Calculations on Cl impurity at the fcc-Cu Σ13(510)[001] STGB (0.98 nm² per solute atom) with r²SCAN (remark: only its sign was checked against measurements) yield a free-surface minus interface segregation energy per solute atom (Rice-Wang, negative = embrittling), with the solute at its as-cleaved surface site of -2.73 eV and a ΔW_sep (solute at its as-cleaved surface site) of -0.45 J m⁻². Calculations on interstitial O at the Σ5 (310)[001] STGB in CaF2-type CoSi₂ (0.89 nm² per solute atom) with PBEsol (remark: not checked against measurements; the fracture surfaces are metastable) yield a Rice-Wang ΔW_sep per solute, most favorable free-surface site on either side of the fracture (< 0 embrittling) of -1.21 eV.